Computed values

When HfO₇Si₂Sn (space group No. 5) is calculated with PBEsol, the elastic-constant Debye temperature T_D is 477.6 K.